Calculated properties

formula, space group, method, ε_misfit on GaN(0001) (best match with symmetry retained) [%], minimal coincident interface area (MCIA) with GaN(0001) at 2% tolerance [Å²], misfit strain ε on the GaN(0001) substrate (optimal simple match with symmetry preserved) [%], in-plane strain for the best simple epitaxial match to (0001)-oriented GaN [%]
ZnCr4Se3S, "P-31m, No. 162", DFT (r2SCAN), 1.8, 35, 1.8, 1.8
ZnCr5Se8, F-43m, DFT (r2SCAN), 14.7, 141, 14.7, 14.7